Simulation summary

Q: What does r2SCAN meta-GGA give for an O atom (bonded to 3 Ga; 3.64 Å from the defect) at interstitial H (charge +1; as a hydroxyl; nearest metals Ga at 2.5 Å, Ga at 2.7 Å, In at 2.8 Å, Ga at 3.3 Å and Ga at 3.9 Å) in amorphous InGaZnO4 with a low mass density of 4.75 g cm⁻³ (remark: not checked against measurements; a learned potential made the glass; includes a lasting rearrangement of the glass; without the cell's charged background, about 0.2 eV higher per unit of positive charge; with the core hole its sign may differ)?
A: The initial-state O 1s core-level shift (CLS) from the mean O binding energy in the defect-free film is 0.33 eV and the initial-state chemical shift of the O 1s XPS binding energy from the same atom's defect-free value is -0.16 eV.